DFT results

Q: What does SG4 give for neutral antisite Al on the Ga sublattice in hexagonal ordered Zr3Ga0.5Al0.5 [P-6m2] (periodic cell with 48 atoms)?
A: The density of states within about 0.4 eV of the Fermi energy is 0.915 states/eV per atom.

Task: estimate the r2SCAN meta-GGA result for the (11-20) surface plane of rhombohedral BiTlLiCs [R3m] (4.9 Å thick).
Answer: E_vac − E_VBM 3.47 eV

Task: estimate the r²SCANh result for the neutral O interstitial in trigonal VInCaF6 [P312] (periodic cell with 27 atoms) (remark: doubtful: the run may have ended in a false, metastable or unconverged electronic or spin state).
Answer: calculated widest gap in the density of states around EF 1.301 eV, calculated energy gap between occupied and unoccupied states 0.000 eV and largest on-site spin moment 1.290 μ_B

Q: What does DFT (PBEsol) give for the neutral W vacancy (11-fold site) in orthorhombic W3B [Cmcm] (periodic cell with 24 atoms)?
A: The density of states within about 0.4 eV of the Fermi energy is 0.539 states/eV per atom.

Task: estimate the r2SCAN meta-GGA result for Ta substituting for Mo (site 3 of 3) in tetragonal Mo5B2P [I4/mcm] (Ta doping level: 5%).
Answer: density of states within about 0.4 eV of the Fermi energy 0.599 states/eV per atom

Q: What does DFT (PBEsol) give for O substituting for N (site 1 of 3) in InAl5N3P3 [P3m1] (1 in 12)?
A: The unit cell dimension a is 3.643 Å, the length of lattice vector c is 16.52 Å and the relative variation of the volume per atom is 1.338 %.

Q: What does DFT (PBEsol) give for Hf4GaAsN2 [P-6m2]?
A: The density of states within about 0.2 eV of the Fermi energy is 0.323 states/eV per atom, the G_VRH is 108.0 GPa, the E_VRH is 269.2 GPa, the C11 is 291.3 GPa, the C12 is 103.0 GPa and the C13 is 125.1 GPa.

Task: estimate the TM result for Pb substituting for Li (site 2 of 3) in Li3NbO4 [P2/c] (1 in 12).
Answer: M_tot per cell 1 μ_B and largest on-site spin moment 0.646 μ_B

Task: estimate the HISS result for a neutral Se-on-Mo antisite (next to 6 Se) in Ta2Mo2Se7Te [Pm] (24-atom cell).
Answer: density of states within about 0.4 eV of the Fermi energy 0.281 states/eV per atom

Task: estimate the HSE06 hybrid DFT result for the (100) surface plane of tetragonal ordered In0.2Ga0.8Sb [I-4] (4.9 Å thick).
Answer: E_vac − E_VBM 4.57 eV

Q: What does r²SCAN+SOC give for the (0001) surface plane of hexagonal Sn2Ta [P6_222] (9.8 Å thick) (remark: doubtful: it includes the strain energy of another functional's geometry)?
A: The surface energy is 1.27 J/m^2.

Task: estimate the HISS result for a nanosheet of monoclinic CaSr2I6 [C2/m] (2L).
Answer: conduction band minimum below the vacuum level 2.39 eV

Task: estimate the DFT-LDA result for the (11-20) surface plane of rhombohedral Sn2Pb3Se4Te [R3m] (6.5 Å thick) (remark: doubtful: it includes the strain energy of another functional's geometry).
Answer: surface energy 0.49 J/m^2

Q: What does HSE06 hybrid DFT give for TaTi2Si3 [P2/m] (remark: doubtful: it includes the strain energy of another functional's geometry)?
A: The formation enthalpy is -0.48 eV atom⁻¹.

Task: estimate the r2SCAN meta-GGA result for Sc3Hf [Pmmn].
Answer: calculated bandgap 0.00 eV

Task: estimate the WC result for monoclinic Mg2Ge2Se2STe3 [Cm] (remark: doubtful: it includes the strain energy of another functional's geometry).
Answer: formation enthalpy -0.39 eV atom⁻¹

Q: What does r²SCAN+rVV10 give for V substituting for Pt in Zr2SnPtS8 [P-3m1] (1 in 4)?
A: The M_tot per cell is 1 μ_B and the largest on-site spin moment is 1.306 μ_B.

Task: estimate the HSE06 hybrid DFT result for the (010) surface of BaN3Cl [P21/m] (8.9 Å film).
Answer: E_vac − E_VBM 6.46 eV

Task: estimate the r2SCAN meta-GGA result for Heusler AlCo2Ta.
Answer: formation enthalpy -0.51 eV atom⁻¹

Q: What does r2SCAN meta-GGA give for the (100) surface plane of tetragonal Ru2NdGe2 [I4/mmm] (8.4 Å thick)?
A: The WF is 4.26 eV.

Task: estimate the PET-OMat-S (machine-learned potential) result for neutral antisite Cu on the Mg sublattice in tetragonal Cu4Au5Mg [P4/mmm] (40 atoms per supercell, pure elements as reference).
Answer: energy of formation 1.15 eV

Q: What does r2SCAN meta-GGA give for monoclinic ordered Si0.5Ge0.5 [C2]?
A: The average volume per atom is 21.4 Å³/atom.

Q: What does HSE06 hybrid DFT give for the (11-20) surface plane of rhombohedral CrLiSe2 [R-3m] (11.0 Å thick) (remark: doubtful: it includes the strain energy of another functional's geometry)?
A: The surface energy is 0.82 J/m^2.

Task: estimate the HSE06 hybrid DFT result for a thin (100)-oriented layer of CuRbF3 (roughly 12 Å in thickness, outermost F sites occupied by H).
Answer: magnetic moment per atom 0.20 μ_B/atom

Task: estimate the r2SCAN meta-GGA result for tetragonal BiFr3 [I4/mmm] (remark: doubtful: the gap is so narrow that the bands may be crossed or inverted).
Answer: calculated bandgap 0.11 eV

Task: estimate the MACE-MPA-0 (machine-learned potential) result for Cr substituting for Ta in θ-TaN [P-6m2] (1 in 18).
Answer: substitution energy 1.46 eV

Task: estimate the DFT (PBEsol) result for the (11-20) surface plane of rhombohedral AcNaTe2 [R-3m] (4.7 Å thick).
Answer: conduction band minimum below the vacuum level 2.64 eV

Task: estimate the DFT (PBEsol) result for FeIr7 [I4/mmm].
Answer: unit cell dimension a 5.379 Å and length of lattice vector c 7.610 Å

Q: What does BEEF-vdW give for a neutral Bi vacancy in RbGaBiH [P3m1] (36-atom cell, from the pure elements) (remark: doubtful: it includes the strain energy of another functional's geometry)?
A: The energy of formation is 1.76 eV.

Task: estimate the N12 result for orthorhombic Ag2GeS2Se [Cmc2_1].
Answer: CBM effective mass 0.13 m_0

Q: What does MACE-MPA-0 (machine-learned potential) give for the (001) surface of CrNi4 [I4/m] (6.9 Å film)?
A: The surface energy is 2.72 J/m^2.

Q: What does DFT (PBEsol) give for Sb substituting for Te (site 2 of 3) in trigonal ZnCd5Se3Te3 [P3m1] (substituted fraction x = 1/9)?
A: The substitution energy is 1.55 eV.